WC predicts that Na2LiBiO4 (Fmmm) (remark: doubtful: it includes the strain energy of another functional's geometry) has a ΔE_mix vs. I4/mmm Li3BiO4 and I4/mmm Na3BiO4 of 18.88 meV/atom.